First-principles data

Formula & System & Functional & Remark & Preferred charge state for a Fermi level at the valence band top of amorphous In$_{3}$GaZn$_{2}$O$_{8}$ [e] & Stable charge state at the CBM of amorphous In$_{3}$GaZn$_{2}$O$_{8}$ [e] \\
\hline
near-interfacial O_i defect in an a-HfO$_{2}$/a-In$_{3}$GaZn$_{2}$O$_{8}$ stack & 0.9 Å into the amorphous HfO2 from interface 1, bonded to 2 Hf + 1 O at charge +1, bonded to 1 Hf + 1 In + 1 Zn at charge -2 & DFT (r2SCAN) & one site in one model; shallow levels aren't counted & 1 & -2 \\